Computed values

| formula | case | functional | remark | result |
|---|---|---|---|---|
| Al(iPr-amd)(C₂H₅)₂(ads) → Al(C₂H₅)₂(ads) + iPr-amd(ads) on Ni₂Al₃(101̄1) with Al termination | iPr-amd: N,N'-diisopropylacetamidinate | harmonic transition-state theory on RPBE//rev-vdW-DF2 | no saddle was found on the path | lg(k_rev/s⁻¹) at 300 °C, site-normalised, unit coverages -2.1; log₁₀ of the surface reaction probability per collision from the gas phase at 300 °C -18.1 |
| N₂O(ads) → N₂(ads) + O(ads) on acetylacetonate-covered Ir(111) (3.1 ligands/nm²) | 1.61 nm² cell, acac: acetylacetonate | harmonic transition-state theory on optB88-vdW//rev-vdW-DF2 | the same calculation in rev-vdW-DF2 missed its lab check on clean surfaces' barriers; the layer rearranges into a lower form than its reference; the layer has a lower arrangement that the search missed; the search may have missed a lower arrangement of the layer | lg(k_rev/s⁻¹) at 300 °C, site-normalised, unit coverages -1.0 |
| the reaction SiH2I2* → SiH2I* + I* on Si-terminated NbSi2(10-12) precovered with 16.3 F per nm² | 1.53 nm² cell | harmonic transition-state theory on RPBE//rev-vdW-DF2 | the surface itself rearranges; the layer rearranges into a higher form than its reference, and a lower one may exist; an adsorbed state may be short-lived; the layer has a lower arrangement that the search missed; may include a further rebuilding of the surface; only an estimate, as no saddle converged | lg(k_rev/s⁻¹) at 300 °C, site-normalised, unit coverages 6.6 |
| splitting of surface-bound Si₂H₆ into adsorbed SiH₃SiH₂ and one hydrogen adatom on the silicon-terminated (112) face of tetragonal MoSi₂ precovered with 6.5 bromine atoms per square nanometer | 1.24 nm² cell | harmonic transition-state theory on RPBE//rev-vdW-DF2 | the surface itself rearranges; the layer rearranges into a higher form than its reference, and a lower one may exist; the layer has a lower arrangement that the search missed | lg(k_rev/s⁻¹) at 300 °C, site-normalised, unit coverages 2.0 |
| cyclo[C(CH₃)(NCH₃)N(CH₃)Si]* ring-opening to SiN(C(CH₃)(NCH₃))(CH₃)* over Ni(111) | - | harmonic transition-state theory on optB88-vdW//rev-vdW-DF2 | the same calculation in rev-vdW-DF2 missed its lab check on barriers; the saddle has no imaginary mode on a rigid slab | base-10 logarithm of the reverse reaction rate constant in s⁻¹ at 300 °C 6.7 |
| reaction Co(cyclo[C(CHCH3)CHCHCHCH])* → Co* + cyclo[C(CHCH3)CHCHCHCH]* on Co/Si-terminated CoSi2(110) | - | harmonic transition-state theory on r2SCAN+rVV10//rev-vdW-DF2 | the same calculation in rev-vdW-DF2 missed its lab check on barriers | lg(k_rev/s⁻¹) at 300 °C, site-normalised, unit coverages 3.3 |
| the reaction Al(CH3)3* → Al(CH3)2* + CH3* on Al-terminated RuAl(100) precovered with 11.2 CO per nm² | 1.07 nm² cell | harmonic transition-state theory on r2SCAN+rVV10//rev-vdW-DF2 | the same calculation in rev-vdW-DF2 missed its lab check on clean surfaces' barriers; the layer rearranges into a higher form than its reference, and a lower one may exist; an adsorbed state may be short-lived; the surface itself rearranges; the path may rise further; only an estimate, as no saddle converged | lg(k_rev/s⁻¹) at 300 °C, site-normalised, unit coverages -9.2 |
| reaction Ni(cyclo[CCHCHCHCH])(Cp)* → Ni(Cp)* + cyclo[CCHCHCHCH]* on Ni/Si-terminated NiSi(010) (axes b < a < c) | - | harmonic transition-state theory on optB88-vdW//rev-vdW-DF2 | the same calculation in rev-vdW-DF2 missed its lab check on barriers; the surface itself rearranges; the barrier may be far too high, as the path may not begin at the reactant's lowest pose | lg(k_rev/s⁻¹) at 300 °C, site-normalised, unit coverages 4.4 |
| reaction Hf(Cp)* + H* → Hf* + CpH* on Hf/N-terminated HfN(100) | - | harmonic transition-state theory on r2SCAN+rVV10//rev-vdW-DF2 | the same calculation in rev-vdW-DF2 missed its lab check on barriers; only an estimate, as no saddle converged | lg(k_rev/s⁻¹) at 300 °C, site-normalised, unit coverages 6.8 |
| the reaction Ru(PhEt)(chd)* → Ru(cyclo[C(CHCH3)CHCHCHCHCH])(chd)* + H* on Ru(10-11) | PhEt: ethylbenzene, chd: 1,3-cyclohexadiene | harmonic transition-state theory on rev-vdW-DF2 | this method missed its lab check on barriers; an adsorbate's ring lies on the surface, and has nearly left its metal | lg(k_rev/s⁻¹) at 300 °C, site-normalised, unit coverages -20.6 |
| the reaction TiCpCl3* + H* → TiCpCl2* + HCl* on Si/Ti-terminated Ti5Si3(0001) | - | harmonic transition-state theory on optB88-vdW//rev-vdW-DF2 | the same calculation in rev-vdW-DF2 missed its lab check on barriers; the program warned about an electronic state; an adsorbate's ring lies on the surface, and has nearly left its metal; the path's real top is probably higher; only an estimate, as no saddle converged | lg(k_rev/s⁻¹) at 300 °C, site-normalised, unit coverages 7.9 |
| reaction Co(CH3CH(CH3)NCHCNCH(CH3)CH3)* → Co* + CH3CH(CH3)NCHCNCH(CH3)CH3* on Co/Si-terminated CoSi(100) precovered with 12.8 Si per nm² | 1.56 nm² cell | harmonic transition-state theory on rev-vdW-DF2 | this method missed its lab check on clean surfaces' barriers; the surface itself rearranges; the layer rearranges into a higher form than its reference, and a lower one may exist; the path may rise further; only an estimate, as no saddle converged | lg(k_rev/s⁻¹) at 300 °C, site-normalised, unit coverages 1.5 |
| reaction Rh(cyclo[CH2CH2CHCHCH2CHCHCH])(Cp)* → Rh(Cp)* + cyclo[CH2CH2CHCHCH2CHCHCH]* on Rh(100) | - | harmonic transition-state theory on r2SCAN+rVV10//rev-vdW-DF2 | the same calculation in rev-vdW-DF2 missed its lab check on barriers; close to its periodic image, so may depend on the cell's size; DFT didn't follow the whole path; an earlier saddle may be higher | lg(k_rev/s⁻¹) at 300 °C, site-normalised, unit coverages 4.1 |
| the reaction SiH4* + Cl* → SiH3* + HCl* on Si-terminated PtSi(011) (axes b < a < c) precovered with 6.3 Cl per nm² | 1.58 nm² cell | harmonic transition-state theory on rev-vdW-DF2 | this method missed its lab check on clean surfaces' barriers; the surface itself rearranges; only an estimate, as no saddle converged | lg(k_rev/s⁻¹) at 300 °C, site-normalised, unit coverages 4.8 |
| Al(CH₃)₃Cl(a) → Al(CH₃)₃(a) + Cl(a) on the W(110) facet | - | harmonic transition-state theory on r2SCAN+rVV10//rev-vdW-DF2 | the same calculation in rev-vdW-DF2 missed its lab check on barriers; only an estimate, as no saddle converged; further bonds break past the saddle | lg(k_rev/s⁻¹) at 300 °C, site-normalised, unit coverages 10.9 |
| surface reaction SiCl₃* → SiCl₂* + Cl* on nickel-terminated δ-Ni₂Si(100) (axes b < a < c) precovered with 13.4 silicon atoms/nm² | 1.05 nm² cell | harmonic transition-state theory on RPBE//rev-vdW-DF2 | the surface itself rearranges; the layer rearranges into a higher form than its reference, and a lower one may exist; the barrier may be too high, as the path starts above the reactants' lowest state; the saddle has no imaginary mode on a rigid slab | lg(k_rev/s⁻¹) at 300 °C, site-normalised, unit coverages 1.2 |